Computed values

PBEsol predicts that LiIn3 (space group Pm-3m) has a DOS within ~0.4 eV of EF of 0.379 states/eV per atom. PBEsol+D3(BJ) predicts that LiBa3N (space group P63/mmc) has a DOS within ~0.4 eV of EF of 0.804 states/eV per atom. r2SCAN gives an Au-for-Pd substitution (Au(Pd)) in kotulskite (palladium monotelluride) (space group P63/mmc) (1 out of 16) a DOS within ~0.4 eV of EF of 0.500 states/eV per atom. PBEsol predicts that In2NAs (space group P3m1) has a DOS within ~0.4 eV of EF of 0.150 states/eV per atom.